Simulation summary

[GGA-PBE] BaCsPt2 (0 0 1) (space group Pmmn): surface energy = 0.1 J/m^2
[r²SCAN] ZnCo2O4 (space group Fd-3m), (311) surface, no spin (remark: may be polar): surface energy = 2.1 J/m^2
[r²SCAN+rVV10] Ge2Ni (1 1 0) (space group Fm-3m), treated as non-magnetic: surface energy = 1.1 J/m^2
[r²SCAN] Al2BaSi2 (0 0 1) (space group I4/mmm), differently terminated: surface energy = 1.0 J/m^2
[r²SCAN] K4SbTe11Zr6 (0 0 1) (space group Pm), differently terminated: surface energy = 0.4 J/m^2
[r²SCAN] Ge2Ni2Sr (0 0 1) (space group I4/mmm), treated as non-magnetic: surface energy = 1.1 J/m^2
[GGA-PBE] PtTl2 (1 0 0) (space group I4/mcm): surface energy = 0.2 J/m^2
[r²SCAN] AcPtSi (1 1 2) (space group I41md): surface energy = 1.0 J/m^2